First-principles data

bixbyite In2O3 in Ia-3, vacancy of In, charge +1, spin 1, on the In site with 6 O at a mean 2.19 Å, about C1 symmetry, nucleus: In with 6 O at 2.13 to 2.20 Å, 2.17 Å from the atom with the most spin
functional: HSE06 hybrid DFT
remark: a lower, rearranged state exists; the state is in doubt
¹¹⁵In nuclear quadrupole coupling constant: -117 MHz
EFG asymmetry parameter η: 0.42
integrated spin magnetization in the atom's Voronoi volume: -0.004 electrons
PAW-sphere s spin population of the atom: -0.005 electrons
net p-electron spin within the atom's projector augmented-wave sphere: -0.006 electrons
integrated d spin density inside the atomic PAW sphere: 0.003 electrons